DFT results

PBEsol+DMFT gives the Ir1 Pd1 Sn1 Zn1 (100) surface (I-4m2) (t_film = 6.2 Å) a long-time d-shell moment in the paramagnet (maximum over sites) of 0.022 Bohr magnetons, a largest unscreened (instantaneous) d-shell local moment of 0.662 Bohr magnetons and an effective mass enhancement of 1.005.
PBEsol+DMFT predicts that Rh on the Ti site (Rh_Ti) in C54 TiSi2 (12.5% Rh substitution) has a long-time d-shell moment in the paramagnet (maximum over sites) of 0.122 Bohr magnetons and a largest unscreened (instantaneous) d-shell local moment of 1.643 Bohr magnetons.
PBEsol+DMFT predicts that Ba2YMoO6 (Fm-3m) has a long-time d-shell moment in the paramagnet (maximum over sites) of 0.691 Bohr magnetons and a largest unscreened (instantaneous) d-shell local moment of 1.633 Bohr magnetons.
PBEsol+DMFT gives Pb on the Mn site (Pb_Mn) in NaCl-type MnN (on 1 of 16 sublattice sites) (remark: not the ground state) a long-time d-shell moment in the paramagnet (maximum over sites) of 3.909 Bohr magnetons and a largest unscreened (instantaneous) d-shell local moment of 4.058 Bohr magnetons.
PBEsol+DMFT gives Al1 Ga2 Rh4 Y1 (R-3m) a long-time d-shell moment in the paramagnet (maximum over sites) of 0.006 Bohr magnetons and a largest unscreened (instantaneous) d-shell local moment of 1.164 Bohr magnetons.
PBEsol+DMFT predicts that Lu on the Ti site (Lu_Ti) in gamma-TiAl (on 1 of 16 sublattice sites) has a long-time d-shell moment in the paramagnet (maximum over sites) of 0.357 Bohr magnetons and a largest unscreened (instantaneous) d-shell local moment of 1.674 Bohr magnetons.
PBEsol+DMFT predicts that Ga on the Si site (Ga_Si) in Heusler MnCo2Si (Fm-3m) (on 1 of 8 sublattice sites) has a long-time d-shell moment in the paramagnet (maximum over sites) of 3.323 Bohr magnetons and a largest unscreened (instantaneous) d-shell local moment of 3.520 Bohr magnetons.
PBEsol+DMFT gives the Fe1 Sc1 Si1 (100) surface (P4/nmm) (t_film = 5.8 Å) a long-time d-shell moment in the paramagnet (maximum over sites) of 0.668 Bohr magnetons, a largest unscreened (instantaneous) d-shell local moment of 1.804 Bohr magnetons and an effective mass enhancement of 1.482.
PBEsol+DMFT predicts that A15 Mo3Pt has a long-time d-shell moment in the paramagnet (maximum over sites) of 0.124 Bohr magnetons and a largest unscreened (instantaneous) d-shell local moment of 1.780 Bohr magnetons.
PBEsol+DMFT predicts that Fe1 Mn1 Si2 Zr1 (I-4m2) has a long-time d-shell moment in the paramagnet (maximum over sites) of 2.564 Bohr magnetons and a largest unscreened (instantaneous) d-shell local moment of 2.945 Bohr magnetons.
PBEsol+DMFT predicts that Ag1 F1 Ni1 O4 S1 (P-1) has a long-time d-shell moment in the paramagnet (maximum over sites) of 1.907 Bohr magnetons and a largest unscreened (instantaneous) d-shell local moment of 1.932 Bohr magnetons.
PBEsol+DMFT gives the Co2 Y1 Zr1 (110) surface (P4/mmm) (t_film = 4.5 Å) a long-time d-shell moment in the paramagnet (maximum over sites) of 0.222 Bohr magnetons, a largest unscreened (instantaneous) d-shell local moment of 1.438 Bohr magnetons and an effective mass enhancement of 1.331.
PBEsol+DMFT gives a neutral vacancy on the Co sublattice (V_Co) in Co8 Mn3 Si5 (Pm-3m) (32 atoms per supercell) a long-time d-shell moment in the paramagnet (maximum over sites) of 3.396 Bohr magnetons and a largest unscreened (instantaneous) d-shell local moment of 3.575 Bohr magnetons.
PBEsol+DMFT predicts that P substituting for S (next to 2 Cr) in LaCrS3 (Pnma) (1 in 24) has a long-time d-shell moment in the paramagnet (maximum over sites) of 3.176 Bohr magnetons and a largest unscreened (instantaneous) d-shell local moment of 3.385 Bohr magnetons.
PBEsol+DMFT predicts that Nb1 O4 Ti1 (Pmma) has a long-time d-shell moment in the paramagnet (maximum over sites) of 0.495 Bohr magnetons and a largest unscreened (instantaneous) d-shell local moment of 1.500 Bohr magnetons.
PBEsol+DMFT predicts that Fe2 Si2 Tb1 (I4/mmm) (remark: not the ground state) has a long-time d-shell moment in the paramagnet (maximum over sites) of 0.354 Bohr magnetons and a largest unscreened (instantaneous) d-shell local moment of 1.708 Bohr magnetons.
PBEsol+DMFT predicts that the Co1 Cu2 Ni1 (11-20) surface (P-6m2) (t_film = 4.9 Å) has a long-time d-shell moment in the paramagnet (maximum over sites) of 1.635 Bohr magnetons, a largest unscreened (instantaneous) d-shell local moment of 1.855 Bohr magnetons and an effective mass enhancement of 4.145.
PBEsol+DMFT predicts that Cu1 Ni1 O7 V2 (Cc) has a long-time d-shell moment in the paramagnet (maximum over sites) of 1.829 Bohr magnetons and a largest unscreened (instantaneous) d-shell local moment of 1.882 Bohr magnetons.
PBEsol+DMFT gives the Co1 Fe1 Pt1 (110) surface (I4mm) (t_film = 7.6 Å) a long-time d-shell moment in the paramagnet (maximum over sites) of 2.754 Bohr magnetons and a largest unscreened (instantaneous) d-shell local moment of 2.920 Bohr magnetons.
PBEsol+DMFT predicts that Mn3 Ni4 Pt1 (Cmmm) has a long-time d-shell moment in the paramagnet (maximum over sites) of 3.653 Bohr magnetons and a largest unscreened (instantaneous) d-shell local moment of 3.791 Bohr magnetons.
PBEsol+DMFT predicts that Sn on the Mn site (Sn_Mn) (next to 8 Mn) in D03 Mn3Si (on 1 of 24 sublattice sites) has a long-time d-shell moment in the paramagnet (maximum over sites) of 2.322 Bohr magnetons and a largest unscreened (instantaneous) d-shell local moment of 2.765 Bohr magnetons.
PBEsol+DMFT gives Al on the Si site (Al_Si) in Co1 Fe1 Si1 (Pnma) (on 1 of 8 sublattice sites) a long-time d-shell moment in the paramagnet (maximum over sites) of 1.270 Bohr magnetons and a largest unscreened (instantaneous) d-shell local moment of 2.043 Bohr magnetons.
PBEsol+DMFT gives a neutral Nb-on-Cr antisite in Ba3NbCr2O9 (P-3m1) (30-atom cell) a long-time d-shell moment in the paramagnet (maximum over sites) of 2.881 Bohr magnetons and a largest unscreened (instantaneous) d-shell local moment of 3.037 Bohr magnetons.
PBEsol+DMFT predicts that N on the O site (N_O) in Ag2 Ni1 O2 (R-3m) (25% N substitution) has a long-time d-shell moment in the paramagnet (maximum over sites) of 1.300 Bohr magnetons and a largest unscreened (instantaneous) d-shell local moment of 1.592 Bohr magnetons.
PBEsol+DMFT predicts that Ge2 Mn1 Ni1 Y1 (I-4m2) has a long-time d-shell moment in the paramagnet (maximum over sites) of 2.991 Bohr magnetons and a largest unscreened (instantaneous) d-shell local moment of 3.268 Bohr magnetons.
PBEsol+DMFT predicts that the N4 V1 Zr4 (110) surface (I4/m) (t_film = 9.8 Å) has a long-time d-shell moment in the paramagnet (maximum over sites) of 0.630 Bohr magnetons, a largest unscreened (instantaneous) d-shell local moment of 1.907 Bohr magnetons and an effective mass enhancement of 1.381.
PBEsol+DMFT predicts that B20 CoSi has a long-time d-shell moment in the paramagnet (maximum over sites) of 0.061 Bohr magnetons and a largest unscreened (instantaneous) d-shell local moment of 1.313 Bohr magnetons.
PBEsol+DMFT gives Ba2CuO3 (Immm) a long-time d-shell moment in the paramagnet (maximum over sites) of 0.054 Bohr magnetons and a largest unscreened (instantaneous) d-shell local moment of 0.688 Bohr magnetons.
PBEsol+DMFT predicts that the As2 Gd1 Ni4 (100) surface (P42/mnm) (t_film = 7.2 Å) has a long-time d-shell moment in the paramagnet (maximum over sites) of 0.283 Bohr magnetons, a largest unscreened (instantaneous) d-shell local moment of 1.023 Bohr magnetons and an effective mass enhancement of 1.570.
PBEsol+DMFT gives Fe3 Mg2 P1 (R-3m) (remark: not the ground state) a long-time d-shell moment in the paramagnet (maximum over sites) of 1.176 Bohr magnetons and a largest unscreened (instantaneous) d-shell local moment of 1.995 Bohr magnetons.
PBEsol+DMFT gives Ni1 Se6 Ta2 (C2/m) a long-time d-shell moment in the paramagnet (maximum over sites) of 0.000 Bohr magnetons, a largest unscreened (instantaneous) d-shell local moment of 0.982 Bohr magnetons and an effective mass enhancement of 1.030.
PBEsol+DMFT predicts that Hg on the Zn site (Hg_Zn) in Bi2 Mn1 O6 Zn1 (R3) (on 1 of 4 sublattice sites) has a long-time d-shell moment in the paramagnet (maximum over sites) of 2.941 Bohr magnetons and a largest unscreened (instantaneous) d-shell local moment of 3.137 Bohr magnetons.